DFT results

CaAsO3 (space group Fm-3m) by SevenNet-l3i5 (machine-learned potential) -> E_f -1.8 eV per atom